Computed values

rev-vdW-DF2 run on Ru(C2H5)Cp(CO)2 adsorbed on Ru(10-15) precovered with 8.9 NH per nm², lateral cell area: 1.69 nm² (remark: this method missed its lab check on clean surfaces; it binds differently on the clean surface) finished: change in adsorption energy relative to the clean surface (positive = weaker binding) = 1.86 eV
RPBE//rev-vdW-DF2 run on atomic O adsorbed on Mo(110) precovered with 1.1 PhEt per nm², 1.75 nm² cell, PhEt: ethylbenzene (remark: the same calculation in rev-vdW-DF2 missed its lab check on clean surfaces; the clean surface's cell may differ in width) finished: change in adsorption energy relative to the clean surface (positive = weaker binding) = 0.01 eV